Gd3ScO (Pm-3m)
functional: r²SCAN
volume: 23.8 Å³ per atom

Sc3IrIn3Ge2 (P-62m, no. 189)
functional: r²SCAN
volume: 20.0 Å³ per atom

LaCo3B2 (P6/mmm, no. 191)
functional: r²SCAN
volume: 11.4 Å³ per atom

TlMn3Br8 (R-3m, no. 166)
functional: r2SCAN+U+rVV10
volume: 28.5 Å³ per atom

Ga2GeS (I-42d, no. 122)
functional: r²SCAN
volume: 22.1 Å³ per atom

Sr3Ge4 (Immm)
functional: r²SCAN
volume: 27.3 Å³ per atom

Cs2PbCdF6 (Fm-3m, no. 225)
functional: r²SCAN
volume: 20.1 Å³ per atom

Ca2Ir2Ga3Al (Cm, no. 8)
functional: r²SCAN
volume: 19.5 Å³ per atom

NaMnTeO6 (P-31c, no. 163)
functional: r²SCAN
volume: 12.5 Å³ per atom

Sr2Ag6Sn (P-3m1, no. 164)
functional: r²SCAN
volume: 23.1 Å³ per atom

Ba3Sc2NbO9 (P-3m1)
functional: r²SCAN
volume: 14.2 Å³ per atom

C15H13Br3N2O3 (P-1, no. 2)
functional: r2SCAN+rVV10
volume: 11.3 Å³ per atom

Ca4TeSe3 (P2/c, no. 13)
functional: r2SCAN+rVV10
volume: 27.3 Å³ per atom

HfPd9Te2 (P4/mmm, no. 123)
functional: r²SCAN
volume: 16.6 Å³ per atom

Pd8InGe2 (C2/m, no. 12)
functional: r²SCAN
volume: 16.0 Å³ per atom

CoNi5Ga2 (Pbam)
functional: r²SCAN
volume: 11.2 Å³ per atom